rhombohedral MgPd2Sr [R-3m] was studied in r²SCAN, where its DOS near EF (about ±0.2 eV) equals 0.402 states/eV per atom, its Fermi velocity averaged over the Fermi surface equals 5.993 10⁵ m/s, its unscreened plasma energy averaged over polarisation directions equals 5.155 eV, its intraband plasma frequency ωp (E ∥ ab) equals 5.717 eV, its intraband plasma frequency ωp (E ∥ c) equals 3.788 eV and its orientationally averaged ρλ figure of merit equals 14.15 10⁻¹⁶ Ω m².
PtCu3 [Cmmm] (on the lattice of PtPd3) was studied in r2SCAN+D3(BJ)-ATM+SOC, where its DOS near EF (about ±0.2 eV) equals 0.430 states/eV per atom and its Fermi velocity averaged over the Fermi surface equals 5.697 10⁵ m/s.
cubic zirconium(III) nitride (-0.8% equibiaxial strain in (110)) was studied in OFR2, where its DOS near EF (about ±0.2 eV) equals 0.328 states/eV per atom, its Fermi velocity averaged over the Fermi surface equals 10.20 10⁵ m/s, its E_strained − E_unstrained equals 2.343 meV atom⁻¹ and its average of the two in-plane principal stresses (tension taken as positive) equals -3.961 GPa.
Within BLYP, orthorhombic In2La3 [Immm] ((010) plane strained biaxially by -3.6%, remaining dimensions unchanged) (remark: doubtful: it relaxed to a cell whose proportions differ from the given one's by over 8%) is found to have a DOS near EF (about ±0.2 eV) of 1.118 states/eV per atom, an E_strained − E_unstrained of 25.28 meV atom⁻¹ and an average of the two in-plane principal stresses (tension taken as positive) of -3.474 GPa.
Within HSE12, cubic AgLi [Fd-3m] is found to have a DOS near EF (about ±0.2 eV) of 0.288 states/eV per atom.
cubic CuGaLaSr [F-43m] (with the lattice vectors of CaLaCuGa) was studied in r²SCAN, where its DOS near EF (about ±0.2 eV) equals 0.610 states/eV per atom, its Fermi velocity averaged over the Fermi surface equals 4.978 10⁵ m/s, its unscreened plasma energy averaged over polarisation directions equals 4.473 eV and its orientationally averaged ρλ figure of merit equals 14.49 10⁻¹⁶ Ω m².
Al4N3Sb [Pmm2] was studied in HSE06, where its DOS near EF (about ±0.2 eV) equals 0.103 states/eV per atom.
trigonal AsSbZn [P3m1] was studied in optB86b-vdW, where its DOS near EF (about ±0.2 eV) equals 0.384 states/eV per atom and its Fermi velocity averaged over the Fermi surface equals 9.057 10⁵ m/s.
tetragonal Pd2Ti3 [I4/mmm] was studied in HSE06, where its DOS near EF (about ±0.2 eV) equals 0.759 states/eV per atom.
CuO [P42/mmc] (-1.6% uniaxial strain along [100]) was studied in WC, where its DOS near EF (about ±0.2 eV) equals 0.548 states/eV per atom, its Fermi velocity averaged over the Fermi surface equals 2.995 10⁵ m/s, its E_strained − E_unstrained equals 1.473 meV atom⁻¹ and its σ_uniaxial (tensile > 0) equals -2.729 GPa.
Within HSE06, monoclinic AlLaZn [C2/m] (with the lattice vectors of LaNiAl) (remark: doubtful: a control may not isolate what it is meant to, or may not be quite as described) is found to have a DOS near EF (about ±0.2 eV) of 0.299 states/eV per atom.
trigonal Mg6Pd2Zn [P-3m1] was studied in PBEsol, where its DOS near EF (about ±0.2 eV) equals 0.297 states/eV per atom, its arithmetic mean of the Voigt and Reuss shear moduli equals 28.96 GPa, its VRH-averaged elastic modulus E equals 75.63 GPa, its elastic constant C11 equals 123.8 GPa, its elastic constant C12 equals 53.40 GPa and its elastic constant C13 equals 26.53 GPa.